Within rev-vdW-DF2//r2SCAN+rVV10, the reaction SiH2(NEt2)2 → SiH2(NEt2)* + NEt2* (SiH2(NEt2)2 = bis(diethylamino)silane) at a full inhibitor layer of butanethiol (bound by BuSH → C4H9S* + ½ H2; 6.1 per nm²), less one molecule per cell, on clean W(110) (surface cell area 1.48 nm²) (remark: not checked against measurements; the inhibitors move aside, over an unknown barrier; the reference layer relaxed to a lower form; the top may be a constrained point on the way into the layer) is found to have a transition-state energy (relative to the separated reactants) of 3.02 eV and a shift of the transition-state energy by the inhibitor (inhibited less uninhibited surface, each at its best site) of 6.15 eV.